First-principles data

Q: What does transition-state theory on r2SCAN+rVV10 give for the reaction Si-H* + HfCp(NMe2)3 → Si-NMe2* + HfH(C5H5)(NMe2)2 (HfCp(NMe2)3 = (cyclopentadienyl)tris(dimethylamido)hafnium) on SiO2(101) in the α-cristobalite phase functionalized with Si-H groups at 4.9 nm⁻² (1.63 nm² cell, gas at 10 Pa) (remark: this method missed its lab check on sticking probabilities)?
A: The Arrhenius activation energy of the reaction from the adsorbed state at 250 °C is 0.70 eV, the log10 of the prefactor of the reaction from the adsorbed state in s⁻¹ at 250 °C is 10.6, the log10 of the first-order rate constant for reaction of the adsorbed species, in s⁻¹, at 250 °C is 3.8, the lg(k_rev/s⁻¹), T = 250 °C is 11.1 and the log10 of the probability of reaction per gas-surface collision at 250 °C is -10.0.

Q: What does transition-state theory on optB88-vdW//r2SCAN+rVV10 give for the reaction [C2H3O2]* + WF6 → F* + [C2H3O2]WF5* at a full inhibitor layer of acetic acid (bound by AcOH → C2H3O2* + ½ H2; 7.4 per nm²), less one molecule per cell, on clean W(110) (1.48 nm² cell, gas at 10 Pa) (remark: not checked against measurements; a higher saddle may lie on the way; an unconfirmed saddle; the adsorbed precursor is ionized, so this holds only at about one per cell; with estimated vibrations)?
A: The Arrhenius activation energy of the reaction from the adsorbed state at 400 °C is 2.89 eV, the log10 of the first-order rate constant for reaction of the adsorbed species, in s⁻¹, at 400 °C is -10.6 and the log10 of the site-normalized forward reaction rate in s⁻¹ at 400 °C, treating the reaction as irreversible is -14.6.

Q: What does transition-state theory on rev-vdW-DF2//r2SCAN+rVV10 give for the reaction Ru(tmm)(CO)3 → Ru(tmm)(CO)2* + CO* (Ru(tmm)(CO)3 = tricarbonyl(trimethylenemethane)ruthenium) at a full inhibitor layer of 1-octanethiol (bound by OctSH → C8H17S* + ½ H2; 5.6 per nm²) on bare TiN(100) (1.78 nm² cell, gas at 10 Pa) (remark: not checked against measurements; from a constrained structure, not a true saddle; with estimated vibrations)?
A: The Arrhenius activation energy of the reaction from the adsorbed state at 250 °C is 6.85 eV, the log10 of the first-order rate constant for reaction of the adsorbed species, in s⁻¹, at 250 °C is -54.7 and the log10 of the probability of reaction per gas-surface collision at 250 °C is -70.9.

Task: estimate the transition-state theory on optB88-vdW//r2SCAN+rVV10 result for the reaction [C3H2N2]H* + HfCl4 → [C3H2N2]HfCl3* + HCl at a full inhibitor layer of imidazole (bound by imidazole → C3H3N2* + ½ H2; 6.1 per nm²), less one molecule per cell, on clean Cu(111) (1.48 nm² cell, gas at 10 Pa) (remark: not checked against measurements; with estimated vibrations).
Answer: Arrhenius activation energy of the reaction from the adsorbed state at 250 °C 1.80 eV, log10 of the first-order rate constant for reaction of the adsorbed species, in s⁻¹, at 250 °C -4.2 and log10 of the probability of reaction per gas-surface collision at 250 °C -12.7

Q: What does transition-state theory on HSE06-D3(BJ)//r2SCAN+rVV10 give for the reaction RuH(PhEt)* + H2 → RuH(H2)* + PhEt on Si(100)-(2×1), with one H on each dimer atom, carrying the product of Ru(PhEt)(Et-chd) → Ru(PhEt)* + Et-chd (1.18 nm² cell, gas at 10 Pa) (remark: not checked against measurements; a lower path may exist; the precursor's own reaction is doubtful; the products lie above the transition state)?
A: The Arrhenius activation energy of the reaction from the adsorbed state at 250 °C is 1.25 eV, the log10 of the first-order rate constant for reaction of the adsorbed species, in s⁻¹, at 250 °C is 0.1 and the log10 of the probability of reaction per gas-surface collision at 250 °C is -13.2.

Q: What does transition-state theory on r2SCAN+rVV10 give for the reaction O-H* + HfCl4 → O-HfCl3* + HCl at a full inhibitor layer of FC6H4NH2 (bound by FC6H4NH2 + OH* → C6H5NF* + H2O; 3.3 per nm²) on a-HfO2 with an OH site density of 6.7 sites/nm² (1.19 nm² cell, gas at 10 Pa) (remark: not checked against measurements; from a constrained structure, not a true saddle; one patch of a glass that a learned potential made; the top may be a constrained point on the way into the layer; with estimated vibrations)?
A: The Arrhenius activation energy of the reaction from the adsorbed state at 250 °C is 0.48 eV, the log10 of the prefactor of the reaction from the adsorbed state in s⁻¹ at 250 °C is 13.8, the log10 of the first-order rate constant for reaction of the adsorbed species, in s⁻¹, at 250 °C is 9.2 and the log10 of the probability of reaction per gas-surface collision at 250 °C is -1.9.

Task: estimate the transition-state theory on r2SCAN+rVV10 result for the reaction Si3H8 → SiH(SiH3)2* + H* on bare Ge(100) slab with buckled Ge–Ge dimers in p(2×2) periodicity (1.28 nm² cell, gas at 10 Pa) (remark: this method missed its lab check on sticking probabilities; a lower path may exist).
Answer: Arrhenius activation energy of the reaction from the adsorbed state at 250 °C 0.45 eV, log10 of the prefactor of the reaction from the adsorbed state in s⁻¹ at 250 °C 13.2, log10 of the first-order rate constant for reaction of the adsorbed species, in s⁻¹, at 250 °C 8.9, lg(k_rev/s⁻¹), T = 250 °C -4.4 and log10 of the probability of reaction per gas-surface collision at 250 °C -2.5

Q: What does transition-state theory on ωB97M-V//r2SCAN+rVV10 give for the reaction O-H* + MoO2(acac)2 → O-MoO2(acac)* + Hacac (MoO2(acac)2 = bis(acetylacetonato)dioxomolybdenum) at a full inhibitor layer of acetic acid (bound by AcOH + OH* → C2H3O2* + H2O; 5.4 per nm²), less one molecule per cell, on a-Al2O3 with an OH site density of 7.2 sites/nm² (1.11 nm² cell, gas at 10 Pa) (remark: not checked against measurements; one patch of a glass that a learned potential made; the inhibitors move aside, over an unknown barrier; the reference layer relaxed to a lower form; the slab has a lower form; with estimated vibrations)?
A: The Arrhenius activation energy of the reaction from the adsorbed state at 250 °C is 2.44 eV, the log10 of the first-order rate constant for reaction of the adsorbed species, in s⁻¹, at 250 °C is -13.4, the lg(k_rev/s⁻¹), T = 250 °C is 7.7 and the log10 of the probability of reaction per gas-surface collision at 250 °C is -19.9.

Task: estimate the transition-state theory on HSE06-D3(BJ)//r2SCAN+rVV10 result for the reaction O-[C3H9Si]* + TiCl4 → O-TiCl3* + [C3H9Si]Cl at a full inhibitor layer of (dimethylamino)trimethylsilane (bound by SiMe3(NMe2) + H* → SiC3H9* + C2H7N; 3.4 per nm²) on a-TiO2 with an OH site density of 4.1 sites/nm² (1.46 nm² cell, gas at 10 Pa) (remark: not checked against measurements; one patch of a glass that a learned potential made; with estimated vibrations).
Answer: Arrhenius activation energy of the reaction from the adsorbed state at 250 °C 1.45 eV, log10 of the first-order rate constant for reaction of the adsorbed species, in s⁻¹, at 250 °C -0.9, lg(k_rev/s⁻¹), T = 250 °C 0.4 and log10 of the probability of reaction per gas-surface collision at 250 °C -7.1

Task: estimate the transition-state theory on optB88-vdW//r2SCAN+rVV10 result for the reaction Ru(tmm)(CO)3 → C7H5O3Ru* + H* (by C-H scission, and then H2O leaves to the gas; Ru(tmm)(CO)3 = tricarbonyl(trimethylenemethane)ruthenium) at a full inhibitor layer of aniline (bound by aniline + OH* → C6H6N* + H2O; 3.6 per nm²), less one molecule per cell, on (0001) surface of wurtzite CoO bearing 5.7 bridging OH groups per square nanometre, representing cobalt native oxide (1.40 nm² cell, gas at 10 Pa) (remark: not checked against measurements; an unconfirmed saddle; this method nearly closes the oxide's gap; with estimated vibrations).
Answer: Arrhenius activation energy of the reaction from the adsorbed state at 250 °C 1.04 eV, log10 of the first-order rate constant for reaction of the adsorbed species, in s⁻¹, at 250 °C 1.9 and log10 of the probability of reaction per gas-surface collision at 250 °C -9.3

Task: estimate the transition-state theory on r2SCAN+rVV10 result for the reaction Ru(C5H5)* + H2 → RuH(C5H5)* + H* (with that H on an atom that held the fragment) on β-Si3N4(0001) with 6.0 OH and 6.0 NH per nm², carrying the product of O-H* + RuCp2 → O-Ru(C5H5)* + CpH (1.50 nm² cell, gas at 10 Pa) (remark: not checked against measurements; a higher saddle may lie on the way; an unconfirmed saddle; from a constrained structure, not a true saddle; the slab has a lower form).
Answer: Arrhenius activation energy of the reaction from the adsorbed state at 250 °C 0.94 eV, log10 of the prefactor of the reaction from the adsorbed state in s⁻¹ at 250 °C 12.7, log10 of the first-order rate constant for reaction of the adsorbed species, in s⁻¹, at 250 °C 3.7, lg(k_rev/s⁻¹), T = 250 °C 8.7 and log10 of the site-normalized forward reaction rate in s⁻¹ at 250 °C, treating the reaction as irreversible -1.9

Q: What does transition-state theory on HSE06-D3(BJ)//r2SCAN+rVV10 give for the reaction C2H3O2* + H2 → AcOH + H* at a full inhibitor layer of acetic acid (bound by AcOH + OH* → C2H3O2* + H2O; 3.4 per nm²) on amorphous WO3, OH coverage 4.1 nm⁻² (native WOx model) (1.46 nm² cell, gas at 10 Pa) (remark: r2SCAN+rVV10 missed its lab check on layers' densities and losses; from a constrained structure, not a true saddle; one patch of a glass that a learned potential made; the reference surface relaxed to a lower form; with estimated vibrations)?
A: The Arrhenius activation energy of the reaction from the adsorbed state at 250 °C is 0.99 eV, the log10 of the first-order rate constant for reaction of the adsorbed species, in s⁻¹, at 250 °C is 2.1 and the log10 of the probability of reaction per gas-surface collision at 250 °C is -10.3.

Task: estimate the transition-state theory on HSE06-D3(BJ)//r2SCAN+rVV10 result for the reaction [C2H5O]* + HfCl4 → Cl* + [C2H5O]HfCl3 at a full inhibitor layer of ethanol (bound by EtOH + OH* → C2H5O* + H2O; 3.4 per nm²) on native oxide of molybdenum, modeled as amorphous MoO3 with 4.1 OH per nm² (1.46 nm² cell, gas at 10 Pa) (remark: not checked against measurements; from a constrained structure, not a true saddle; one patch of a glass that a learned potential made; with estimated vibrations).
Answer: Arrhenius activation energy of the reaction from the adsorbed state at 250 °C 1.06 eV, log10 of the first-order rate constant for reaction of the adsorbed species, in s⁻¹, at 250 °C 2.9, lg(k_rev/s⁻¹), T = 250 °C 9.2 and log10 of the probability of reaction per gas-surface collision at 250 °C 0.0

Task: estimate the transition-state theory on HSE06-D3(BJ)//r2SCAN+rVV10 result for the reaction Mo(NMe2)2(NMe2·H)* + H2 → MoH(NMe2)(NMe2·H)* + HNMe2 on amorphous Ta2O5 with 4.7 OH per nm², carrying the product of O-H* + Mo(NMe2)4 → O-Mo(NMe2)3* + HNMe2 (with further changes of bonds) (1.27 nm² cell, gas at 10 Pa) (remark: not checked against measurements; one patch of a glass that a learned potential made; the precursor's own reaction is doubtful; the slab has a lower form).
Answer: Arrhenius activation energy of the reaction from the adsorbed state at 250 °C 1.09 eV, log10 of the first-order rate constant for reaction of the adsorbed species, in s⁻¹, at 250 °C 0.6, lg(k_rev/s⁻¹), T = 250 °C 4.0, Arrhenius desorption energy E_des of the gaseous product, T = 250 °C 0.64 eV, log10 of the desorption rate constant of the gaseous product in s⁻¹ at 250 °C 11.3 and log10 of the probability of reaction per gas-surface collision at 250 °C -12.1

Task: estimate the transition-state theory on r2SCAN+rVV10 result for the reaction Ru(EtCp)2 → Ru(EtCp)* + EtCp* (Ru(EtCp)2 = bis(ethylcyclopentadienyl)ruthenium) at a full inhibitor layer of butylphosphonic acid (bound by BuPO3H2 → PC4H10O3* + ½ H2; 5.4 per nm²) on bare Co(0001) (1.47 nm² cell, gas at 10 Pa) (remark: not checked against measurements; a surface atom is drawn up, over an unknown barrier; from a constrained structure, not a true saddle; the top may be a constrained point on the way into the layer; with estimated vibrations).
Answer: Arrhenius activation energy of the reaction from the adsorbed state at 250 °C 4.66 eV, log10 of the prefactor of the reaction from the adsorbed state in s⁻¹ at 250 °C 13.1, log10 of the first-order rate constant for reaction of the adsorbed species, in s⁻¹, at 250 °C -31.8 and log10 of the probability of reaction per gas-surface collision at 250 °C -46.5

Task: estimate the transition-state theory on r2SCAN+rVV10 result for the reaction CoCp2 → C10H9Co* + H* (by C-H scission; CoCp2 = bis(cyclopentadienyl)cobalt) at a full inhibitor layer of bis(dimethylamino)dimethylsilane (bound by SiMe2(NMe2)2 → SiC6H17N2* + ½ H2; 1.9 per nm²) on clean Ru(0001) (1.57 nm² cell, gas at 10 Pa) (remark: not checked against measurements; the inhibitors move aside, over an unknown barrier; with estimated vibrations).
Answer: Arrhenius activation energy of the reaction from the adsorbed state at 250 °C 0.82 eV, log10 of the prefactor of the reaction from the adsorbed state in s⁻¹ at 250 °C 11.7, log10 of the first-order rate constant for reaction of the adsorbed species, in s⁻¹, at 250 °C 3.8, lg(k_rev/s⁻¹), T = 250 °C 5.0 and log10 of the probability of reaction per gas-surface collision at 250 °C -6.6

Q: What does transition-state theory on r2SCAN+rVV10 give for the reaction ZnEt2 → C4H9Zn* + H* (by C-H scission; ZnEt2 = diethylzinc) at a full inhibitor layer of butanethiol (bound by BuSH → C4H9S* + ½ H2; 5.9 per nm²) on clean Mo(110) (1.54 nm² cell, gas at 10 Pa) (remark: not checked against measurements; from a constrained structure, not a true saddle; the inhibitors move aside, over an unknown barrier; the top may be a constrained point on the way into the layer; with estimated vibrations)?
A: The Arrhenius activation energy of the reaction from the adsorbed state at 250 °C is 1.99 eV, the log10 of the prefactor of the reaction from the adsorbed state in s⁻¹ at 250 °C is 12.7, the log10 of the first-order rate constant for reaction of the adsorbed species, in s⁻¹, at 250 °C is -6.5 and the log10 of the probability of reaction per gas-surface collision at 250 °C is -20.3.

Q: What does transition-state theory on HSE06-D3(BJ)//r2SCAN+rVV10 give for the reaction O-H* + MoO2Cl2 → O-MoO2Cl* + HCl at a full inhibitor layer of butanethiol (bound by BuSH + OH* → C4H9S* + H2O; 3.0 per nm²) on hydroxylated m-ZrO2(-111) surface (4.5 bridging OH/nm²) (1.33 nm² cell, gas at 10 Pa) (remark: not checked against measurements; from a constrained structure, not a true saddle; the products lie above the transition state; with estimated vibrations)?
A: The Arrhenius activation energy of the reaction from the adsorbed state at 400 °C is 1.09 eV and the log10 of the first-order rate constant for reaction of the adsorbed species, in s⁻¹, at 400 °C is 5.1.

Q: What does transition-state theory on r2SCAN+rVV10 give for the reaction O-H* + Ru(EtCp)2 → O-Ru(EtCp)* + EtCpH (Ru(EtCp)2 = bis(ethylcyclopentadienyl)ruthenium) at a full inhibitor layer of (dimethylamino)trimethylsilane (bound by SiMe3(NMe2) + H* → SiC3H9* + C2H7N; 2.8 per nm²), less one molecule per cell, on hydroxylated wurtzite ZnO(0001), with 5.6 bridging OH per nm² (1.44 nm² cell, gas at 10 Pa) (remark: not checked against measurements; an unconfirmed saddle; the polar slab has an unscreened field; with estimated vibrations)?
A: The Arrhenius activation energy of the reaction from the adsorbed state at 250 °C is 2.30 eV, the log10 of the prefactor of the reaction from the adsorbed state in s⁻¹ at 250 °C is 12.9, the log10 of the first-order rate constant for reaction of the adsorbed species, in s⁻¹, at 250 °C is -9.2, the lg(k_rev/s⁻¹), T = 250 °C is 10.1 and the log10 of the probability of reaction per gas-surface collision at 250 °C is -18.5.

Task: estimate the transition-state theory on r2SCAN+rVV10 result for the reaction Hf(NMe2)4 → C8H23HfN4* + H* (by C-H scission; Hf(NMe2)4 = tetrakis(dimethylamido)hafnium) on NiSi(010) without adsorbates, in the Pnma convention that takes b as the shortest axis (1.13 nm² cell, gas at 10 Pa) (remark: this method missed its lab check on sticking probabilities; crowded by its periodic images; the slab has a lower form; with estimated vibrations).
Answer: Arrhenius activation energy of the reaction from the adsorbed state at 250 °C 1.10 eV, log10 of the prefactor of the reaction from the adsorbed state in s⁻¹ at 250 °C 12.4, log10 of the first-order rate constant for reaction of the adsorbed species, in s⁻¹, at 250 °C 1.8, lg(k_rev/s⁻¹), T = 250 °C 8.6 and log10 of the probability of reaction per gas-surface collision at 250 °C 0.0